Calculated properties

The initial uptake of HfCl4 after the inhibitor iodoethane (100 Pa; a full layer wherever it stays) on bare Ru(0001) versus amorphous HfO2 with 6.7 OH per nm² (precursor at 10 Pa) was studied in transition-state theory on optB88-vdW//r2SCAN+rVV10 (no better than guessing on published processes) (remark: r2SCAN+rVV10 missed its lab check on sticking probabilities; first steps on ideal surfaces, not a film's selectivity; one patch of a glass that a learned potential made; the limits are for a further step that takes 1 s or no time; this approach missed its lab check on selectivity; uptake on HfO2 may be too high; uptake on Ru(0001) may be too high), where its lower limit of log_10[R_uptake(Ru(0001))/R_uptake(HfO2)] at 150 °C equals -12.3, its lower limit of log_10[R_uptake(Ru(0001))/R_uptake(HfO2)] at 250 °C equals -13.0, its upper bound on log10 of the uptake-rate ratio, Ru(0001) to HfO2, at 150 °C equals -10.7 and its upper bound on log10 of the uptake-rate ratio, Ru(0001) to HfO2, at 250 °C equals -9.4.